Si on In's site next to interstitial O in bixbyite In2O3 [Ia-3] (charge +2, C1 symmetry, local vibrational mode: the 5th highest of 5, in a phonon gap) was studied in r2SCAN (remark: its lab check passed, but had no case like this; may lie within the host's longitudinal optical band), where its harmonic wavenumber shift Δν on substituting ¹⁸O for ¹⁶O at the defect's oxygen site equals -1.1 cm^-1 and its Δω<sub>harm</sub> (²⁸Si→³⁰Si at defect Si) equals -0.8 cm^-1.
Within ωB97M-V/C-PCM//B3LYP-D4, the attack of two HF molecules in water that cleaves the Si–O bond of Si(OSiH<sub>3</sub>)<sub>2</sub>(OH)-OH (a molecular model of SiO<sub>2</sub>) (explicit solvation by 3 extra waters, 1 molar etchant in preassociated form, associative channel) (remark: this method missed its lab check) is found to have a maximum Gibbs energy rise from the reactants or any minimum to a later transition state at 25 °C of 69.9 kJ mol⁻¹ and a log10 k (Eyring, per bond, k in s⁻¹, 25 °C, 1 M preassociated etchant) of 0.5.